We ran r²SCAN on an ordered alloy with Ga on 1 of 16 Cu sites in Cu (Fm-3m) (neutral Cu15Ga cell of symmetry Im-3m, in tension along [110], other stresses relaxed) and found that its length of the most stretched Cu–Cu bond at 7.5% tensile strain is 2.753 Å, its length of the most stretched Cu–Cu bond at 8.1% tensile strain is 2.769 Å, its length of the most stretched Cu–Cu bond at 8.8% tensile strain is 2.786 Å and its length of the most stretched Cu–Cu bond at 10% tensile strain is 2.818 Å.